Relaxed structures from a DFT study of cleavage through a sheet of interstitial H in the (01-12) plane of Al2O3 (R-3c); corundum-type structure, 2.05 H per nm² or 1 per 2 primitive cells of the plane, neutral cell, cut between atomic planes 1.35 Å apart, with O outermost on both sides

They can include metastable forms, forms that only their symmetry keeps from distorting, and reference structures, such as a clean host or a free molecule. Many lattices were held, and may come from another functional. Learned potentials proposed many of the starting structures, and made any amorphous part.

A slab (24 Al, 1 H and 36 O atoms), relaxed in r2SCAN with the first 20 atoms held:
61
Lattice="4.7554 -5.1259 0 4.7554 5.1259 0 0 0 21.6" pbc="T T F"
O 5.484 -0.995 9.728
O 1.649 1.568 9.728
O 6.405 1.568 9.728
O 5.484 4.131 9.728
Al 4.755 -2.787 10.085
Al 2.378 -0.224 10.085
Al 7.133 -0.224 10.085
Al 4.755 2.339 10.085
O 3.299 -1.67 10.793
O 3.834 0.893 10.793
O 8.59 0.893 10.793
O 3.299 3.456 10.793
Al 4.755 -0.554 11.501
Al 2.378 2.009 11.501
Al 7.133 2.009 11.501
Al 4.755 4.572 11.501
O 5.484 -2.346 11.858
O 1.649 0.217 11.858
O 6.405 0.217 11.858
O 5.484 2.78 11.858
O 3.99 -1.442 6.296
O 3.141 1.122 6.296
O 7.897 1.121 6.295
O 3.99 3.684 6.296
Al 4.618 -3.11 6.699
Al 2.514 -0.547 6.699
Al 7.269 -0.547 6.699
Al 4.617 2.016 6.699
O 6.202 -2.024 7.22
O 0.929 0.539 7.22
O 5.685 0.539 7.22
O 6.202 3.102 7.22
Al 4.772 -0.907 7.984
Al 2.359 1.656 7.985
Al 7.116 1.656 7.983
Al 4.772 4.219 7.984
O 4.021 -2.729 8.425
O 3.11 -0.166 8.425
O 7.866 -0.165 8.425
O 4.021 2.397 8.425
O 3.119 -3.22 13.202
O 4.064 -0.618 13.188
O 8.761 -0.598 13.167
O 3.118 1.941 13.164
Al 7.078 0.105 13.538
Al 4.778 -2.388 13.619
Al 2.437 0.148 13.591
Al 4.768 2.656 13.587
O 1.462 -1.291 14.313
O 5.673 -3.87 14.367
O 6.244 -1.326 14.357
O 5.743 1.257 14.362
Al 4.724 4.862 14.839
Al 2.517 2.332 14.928
Al 7.22 2.392 14.877
Al 4.663 -0.238 15.138
O 3.972 -1.935 15.304
O 3.13 0.667 15.296
O 4.024 3.234 15.277
O 7.946 0.635 15.42
H 7.394 0.173 16.094

A slab (24 Al, 1 H and 36 O atoms), relaxed in r2SCAN with the first 20 atoms held:
61
Lattice="4.7554 -5.1259 0 4.7554 5.1259 0 0 0 21.6" pbc="T T F"
O 5.484 -0.995 9.728
O 1.649 1.568 9.728
O 6.405 1.568 9.728
O 5.484 4.131 9.728
Al 4.755 -2.787 10.085
Al 2.378 -0.224 10.085
Al 7.133 -0.224 10.085
Al 4.755 2.339 10.085
O 3.299 -1.67 10.793
O 3.834 0.893 10.793
O 8.59 0.893 10.793
O 3.299 3.456 10.793
Al 4.755 -0.554 11.501
Al 2.378 2.009 11.501
Al 7.133 2.009 11.501
Al 4.755 4.572 11.501
O 5.484 -2.346 11.858
O 1.649 0.217 11.858
O 6.405 0.217 11.858
O 5.484 2.78 11.858
O 3.992 -1.442 6.296
O 3.142 1.121 6.296
O 7.897 1.121 6.296
O 3.991 3.684 6.296
Al 4.618 -3.11 6.7
Al 2.515 -0.547 6.7
Al 7.27 -0.547 6.699
Al 4.619 2.015 6.699
O 6.203 -2.024 7.22
O 0.93 0.539 7.22
O 5.686 0.539 7.22
O 6.203 3.102 7.22
Al 4.774 -0.907 7.985
Al 2.36 1.656 7.984
Al 7.115 1.656 7.984
Al 4.773 4.219 7.983
O 4.022 -2.729 8.425
O 3.112 -0.166 8.426
O 7.867 -0.166 8.425
O 4.022 2.397 8.425
O 3.069 -3.181 13.189
O 8.77 -0.659 13.201
O 4.017 -0.622 13.164
O 3.126 1.963 13.167
Al 4.81 2.668 13.537
Al 4.698 -2.415 13.592
Al 2.368 0.093 13.586
Al 7.112 0.173 13.619
O 5.671 -3.855 14.314
O 1.392 -1.308 14.361
O 6.216 -1.309 14.366
O 5.646 1.237 14.358
Al 2.409 2.298 14.839
Al 4.617 -0.231 14.929
Al 4.67 4.953 14.875
Al 7.227 2.322 15.135
O 4.003 -1.898 15.296
O 7.917 0.625 15.303
O 3.11 0.67 15.278
O 3.943 3.196 15.417
H 4.495 2.734 16.09

A slab (24 Al, 1 H and 36 O atoms, net moment 1 μB), relaxed in r2SCAN with the first 20 atoms held:
61
Lattice="4.7554 -5.1259 0 4.7554 5.1259 0 0 0 21.6" pbc="T T F"
O 5.484 -0.995 9.728
O 1.649 1.568 9.728
O 6.405 1.568 9.728
O 5.484 4.131 9.728
Al 4.755 -2.787 10.085
Al 2.378 -0.224 10.085
Al 7.133 -0.224 10.085
Al 4.755 2.339 10.085
O 3.299 -1.67 10.793
O 3.834 0.893 10.793
O 8.59 0.893 10.793
O 3.299 3.456 10.793
Al 4.755 -0.554 11.501
Al 2.378 2.009 11.501
Al 7.133 2.009 11.501
Al 4.755 4.572 11.501
O 5.484 -2.346 11.858
O 1.649 0.217 11.858
O 6.405 0.217 11.858
O 5.484 2.78 11.858
O 3.991 -1.442 6.295
O 3.142 1.121 6.295
O 7.897 1.121 6.294
O 3.991 3.684 6.294
Al 4.618 -3.11 6.7
Al 2.515 -0.547 6.7
Al 7.27 -0.547 6.7
Al 4.618 2.015 6.7
O 6.203 -2.024 7.22
O 0.93 0.539 7.22
O 5.686 0.539 7.22
O 6.203 3.102 7.22
Al 4.774 -0.907 7.986
Al 2.36 1.656 7.985
Al 7.115 1.656 7.985
Al 4.772 4.219 7.984
O 4.022 -2.729 8.424
O 3.111 -0.165 8.425
O 7.867 -0.166 8.424
O 4.022 2.397 8.425
O 3.072 -3.193 13.172
O 8.764 -0.656 13.196
O 4.01 -0.627 13.163
O 3.138 1.966 13.165
Al 4.833 2.665 13.54
Al 4.669 -2.426 13.594
Al 2.364 0.09 13.589
Al 7.112 0.212 13.626
O 5.676 -3.845 14.317
O 1.383 -1.287 14.369
O 6.225 -1.295 14.378
O 5.64 1.228 14.367
Al 2.42 2.311 14.819
Al 4.669 4.956 14.84
Al 4.617 -0.233 14.904
O 4.01 -1.89 15.304
O 7.942 0.632 15.313
O 3.117 0.68 15.28
Al 7.216 2.33 15.318
O 3.953 3.204 15.422
H 4.535 2.728 16.056

A slab (24 Al, 1 H and 36 O atoms, net moment 1 μB), relaxed in r2SCAN with the first 20 atoms held:
61
Lattice="4.7554 -5.1259 0 4.7554 5.1259 0 0 0 21.6" pbc="T T F"
O 5.484 -0.995 9.728
O 1.649 1.568 9.728
O 6.405 1.568 9.728
O 5.484 4.131 9.728
Al 4.755 -2.787 10.085
Al 2.378 -0.224 10.085
Al 7.133 -0.224 10.085
Al 4.755 2.339 10.085
O 3.299 -1.67 10.793
O 3.834 0.893 10.793
O 8.59 0.893 10.793
O 3.299 3.456 10.793
Al 4.755 -0.554 11.501
Al 2.378 2.009 11.501
Al 7.133 2.009 11.501
Al 4.755 4.572 11.501
O 5.484 -2.346 11.858
O 1.649 0.217 11.858
O 6.405 0.217 11.858
O 5.484 2.78 11.858
O 3.992 -1.442 6.294
O 3.142 1.121 6.295
O 7.898 1.121 6.294
O 3.992 3.684 6.294
Al 4.619 -3.11 6.699
Al 2.516 -0.547 6.7
Al 7.271 -0.548 6.7
Al 4.619 2.015 6.7
O 6.203 -2.025 7.22
O 0.931 0.538 7.22
O 5.687 0.538 7.22
O 6.203 3.101 7.22
Al 4.774 -0.908 7.985
Al 2.36 1.655 7.986
Al 7.117 1.656 7.984
Al 4.774 4.219 7.985
O 4.023 -2.729 8.424
O 3.112 -0.166 8.424
O 7.867 -0.166 8.425
O 4.023 2.397 8.425
O 3.124 -3.219 13.197
O 4.06 -0.63 13.171
O 8.749 -0.597 13.165
O 3.123 1.936 13.164
Al 7.054 0.103 13.54
Al 4.776 -2.35 13.627
Al 2.464 0.136 13.594
Al 4.768 2.654 13.589
O 1.456 -1.281 14.317
O 5.663 -3.857 14.379
O 6.247 -1.333 14.368
O 5.75 1.276 14.37
Al 7.218 2.394 14.84
Al 4.713 4.875 14.818
Al 2.515 2.33 14.903
O 3.946 -1.93 15.313
Al 4.672 -0.232 15.323
O 3.122 0.673 15.304
O 4.015 3.243 15.28
O 7.937 0.642 15.424
H 7.358 0.166 16.059

A periodic cell of the crystal with a sheet of the guest (24 Al, 1 H and 36 O atoms), relaxed in r2SCAN with its height free:
61
Lattice="4.7554 -5.1259 0 4.7554 5.1259 0 -2.3777 -1.4917 10.4673" pbc="T T T"
H 7.138 -2.218 0.018
O 4.022 -1.381 0.693
O 3.136 1.147 0.71
O 7.847 1.186 0.688
O 4.076 3.788 0.698
Al 2.372 -0.608 1.048
Al 7.124 -0.615 1.034
Al 4.735 -3.166 1.058
Al 4.767 1.965 1.052
O 1.46 -2.052 1.765
O 6.185 -2.048 1.817
O 0.924 0.522 1.763
O 5.673 0.511 1.761
Al 2.37 -3.505 2.474
Al 0 -0.924 2.476
Al 4.743 -0.927 2.479
Al 2.375 1.622 2.484
O 4.011 -2.727 2.833
O 3.097 -0.163 2.839
O 7.857 -0.162 2.827
O 4.023 2.407 2.824
O 0.721 -1.012 4.179
O 5.472 -1.008 4.184
O 1.641 1.548 4.185
O 6.396 1.548 4.18
Al 4.746 -2.803 4.537
Al 2.369 -0.243 4.543
Al 7.126 -0.241 4.534
Al 4.748 2.325 4.535
O 3.826 -4.249 5.247
O 3.29 -1.688 5.248
O 3.826 0.88 5.245
O 3.291 3.441 5.245
Al 4.748 -0.565 5.95
Al 2.369 -3.134 5.957
Al -0.009 -0.568 5.958
Al 2.37 1.995 5.956
O 0.722 -2.356 6.313
O 5.475 -2.357 6.308
O 1.645 0.2 6.309
O 6.397 0.204 6.313
O 3.094 -3.215 7.668
O -0.739 -0.646 7.666
O 4.02 -0.644 7.653
O 3.106 1.919 7.66
Al 2.362 -5.01 8.017
Al -0.008 -2.429 8.019
Al 4.742 -2.43 8.008
Al 2.374 0.119 8.013
O 0.903 -3.882 8.728
O 1.444 -1.319 8.732
O 6.193 -1.33 8.731
O 0.931 1.241 8.677
Al 2.35 -2.773 9.441
Al 4.745 -0.199 9.445
Al 2.383 2.359 9.435
Al -0.007 -0.193 9.458
O 3.044 -4.594 9.795
O -0.729 -1.995 9.804
O 3.981 -1.955 9.782
O 3.095 0.573 9.8

A periodic cell of the crystal with a sheet of the guest (24 Al, 1 H and 36 O atoms), relaxed in r2SCAN with its height free:
61
Lattice="4.7554 -5.1259 0 4.7554 5.1259 0 -2.3777 -1.4917 10.4669" pbc="T T T"
H 4.724 -4.765 0.011
O 3.999 -1.368 0.698
O 3.068 1.191 0.702
O 7.771 1.232 0.708
O 3.955 3.72 0.72
Al 4.722 -3.169 1.044
Al 2.355 -0.595 1.068
Al 7.078 -0.589 1.062
Al 4.718 1.964 1.056
O 1.411 -2.032 1.773
O 6.172 -2.044 1.769
O 0.905 0.522 1.825
O 5.631 0.52 1.774
Al 2.335 -3.478 2.485
Al 4.72 -0.934 2.483
Al 2.348 1.644 2.489
Al 4.715 4.194 2.494
O 3.99 -2.717 2.836
O 3.079 -0.154 2.842
O 7.823 -0.147 2.834
O 3.993 2.41 2.849
O 0.693 -1.005 4.196
O 5.451 -1.005 4.187
O 1.619 1.563 4.194
O 6.368 1.562 4.188
Al 4.722 -2.796 4.543
Al 2.343 -0.228 4.546
Al 7.098 -0.23 4.544
Al 4.72 2.33 4.553
O 3.799 -4.24 5.252
O 3.264 -1.675 5.251
O 3.8 0.886 5.259
O 3.264 3.451 5.259
Al 2.344 -3.119 5.958
Al -0.034 -0.559 5.967
Al 4.72 -0.561 5.965
Al 2.342 2.006 5.968
O 0.695 -2.351 6.324
O 5.444 -2.352 6.316
O 1.613 0.216 6.324
O 6.371 0.216 6.315
O 3.071 -3.198 7.662
O -0.759 -0.642 7.678
O 3.985 -0.635 7.669
O 3.074 1.926 7.675
Al 2.349 -4.983 8.016
Al -0.027 -2.439 8.026
Al 4.716 -2.434 8.021
Al 2.344 0.145 8.029
O 0.898 -3.884 8.739
O 1.433 -1.309 8.738
O 6.16 -1.312 8.685
O 0.891 1.254 8.741
Al -0.014 -0.201 9.45
Al 4.708 -0.196 9.444
Al 2.346 -2.753 9.454
Al 2.341 2.381 9.469
O 3.11 -4.508 9.791
O -0.707 -2.024 9.803
O 3.996 -1.982 9.809
O 3.064 0.577 9.813

A periodic cell of the crystal with a sheet of the guest (24 Al, 1 H and 36 O atoms, net moment 1 μB), relaxed in r2SCAN with its height free:
61
Lattice="4.7554 -5.1259 0 4.7554 5.1259 0 -2.3777 -1.4917 10.4648" pbc="T T T"
H 4.722 -4.769 0.016
O 4 -1.361 0.699
O 3.067 1.193 0.701
O 7.781 1.234 0.708
O 3.961 3.725 0.712
Al 4.722 -3.148 1.057
Al 2.353 -0.592 1.064
Al 7.083 -0.587 1.06
Al 4.715 1.969 1.057
O 1.411 -2.029 1.771
O 6.174 -2.038 1.773
O 0.9 0.529 1.818
O 5.632 0.525 1.772
Al 2.335 -3.476 2.481
Al 4.72 -0.923 2.485
Al 2.345 1.644 2.488
Al 4.717 4.198 2.491
O 3.989 -2.711 2.837
O 3.077 -0.151 2.841
O 7.824 -0.146 2.833
O 3.991 2.411 2.847
O 0.693 -1.005 4.194
O 5.451 -1.002 4.187
O 1.618 1.563 4.194
O 6.369 1.563 4.186
Al 4.722 -2.794 4.543
Al 2.343 -0.229 4.546
Al 7.099 -0.229 4.543
Al 4.719 2.331 4.551
O 3.8 -4.241 5.252
O 3.264 -1.676 5.251
O 3.799 0.886 5.258
O 3.264 3.451 5.257
Al 2.344 -3.12 5.958
Al -0.035 -0.561 5.966
Al 4.721 -0.56 5.963
Al 2.342 2.005 5.966
O 0.695 -2.352 6.323
O 5.445 -2.353 6.315
O 1.613 0.213 6.322
O 6.371 0.215 6.315
O 3.072 -3.2 7.662
O -0.76 -0.643 7.676
O 3.986 -0.639 7.668
O 3.075 1.921 7.672
Al 2.346 -4.987 8.017
Al -0.027 -2.439 8.028
Al 4.719 -2.434 8.021
Al 2.343 0.134 8.024
O 0.897 -3.886 8.738
O 1.431 -1.314 8.736
O 6.164 -1.319 8.691
O 0.89 1.249 8.736
Al -0.019 -0.202 9.448
Al 4.711 -0.198 9.445
Al 2.348 -2.758 9.452
Al 2.342 2.359 9.453
O 3.104 -4.513 9.796
O -0.718 -2.023 9.801
O 3.997 -1.982 9.808
O 3.064 0.572 9.81

A periodic cell of the crystal with a sheet of the guest (24 Al, 1 H and 36 O atoms, net moment 1 μB), relaxed in r2SCAN with its height free:
61
Lattice="4.7554 -5.1259 0 4.7554 5.1259 0 -2.3777 -1.4917 10.4644" pbc="T T T"
H 7.126 -2.22 0.004
O 4.025 -1.378 0.683
O 3.131 1.153 0.694
O 7.848 1.194 0.681
O 4.065 3.789 0.691
Al 4.739 -3.162 1.045
Al 2.376 -0.603 1.039
Al 7.126 -0.593 1.039
Al 4.763 1.967 1.042
O 1.459 -2.046 1.754
O 6.192 -2.04 1.8
O 0.924 0.526 1.752
O 5.674 0.518 1.755
Al 2.371 -3.493 2.468
Al 0.001 -0.921 2.464
Al 4.747 -0.926 2.47
Al 2.374 1.628 2.473
O 4.014 -2.722 2.823
O 3.099 -0.161 2.827
O 7.859 -0.154 2.819
O 4.023 2.409 2.814
O 0.721 -1.01 4.169
O 5.474 -1.006 4.175
O 1.642 1.551 4.174
O 6.397 1.551 4.171
Al 4.748 -2.801 4.527
Al 2.371 -0.241 4.531
Al 7.128 -0.239 4.526
Al 4.749 2.326 4.525
O 3.827 -4.247 5.238
O 3.292 -1.687 5.238
O 3.828 0.881 5.235
O 3.292 3.442 5.234
Al 2.371 -3.132 5.948
Al -0.008 -0.567 5.947
Al 4.749 -0.565 5.942
Al 2.371 1.995 5.945
O 0.722 -2.357 6.301
O 5.477 -2.357 6.299
O 1.645 0.2 6.297
O 6.398 0.204 6.304
O 4.02 -0.645 7.645
O 3.105 1.916 7.649
O 3.097 -3.215 7.658
O -0.739 -0.651 7.653
Al 2.363 -5.01 8.009
Al -0.007 -2.438 8.005
Al 4.746 -2.434 8
Al 2.372 0.12 8.003
O 0.905 -3.886 8.718
O 1.446 -1.324 8.717
O 6.195 -1.332 8.72
O 0.928 1.234 8.673
Al 2.356 -2.773 9.43
Al -0.007 -0.213 9.434
Al 4.744 -0.203 9.434
Al 2.381 2.356 9.427
O 3.054 -4.595 9.782
O -0.728 -2 9.791
O 3.989 -1.959 9.778
O 3.095 0.572 9.79
